O$_6$Si$_2$Sn [C222] (under uniaxial strain of -1.2% in the [010] direction) was studied in DFT (PBEsol), where its longest center-to-vertex distance in the Si coordination polyhedron equals 1.623 angstrom and its average lateral strain equals 0.383 %.
AgAsO$_2$ [C2] (under uniaxial strain of +1.5% in the [001] direction) was studied in rSCAN, where its computed VBM–CBM gap equals 2.6 eV.
Cu$_6$PbSn [Pmm2] was studied in PET-MAD-S 1.6 (machine-learned potential) (remark: without LO-TO splitting), where its maximum zone-center phonon frequency (no LO-TO splitting) equals 208 1/cm.
Within PET-OMat-S (machine-learned potential), N$_4$NbTiV$_2$ [P3m1] ((0001) biaxial strain, ε = -4.5%) is found to have a volume of 11 Å^3/atom.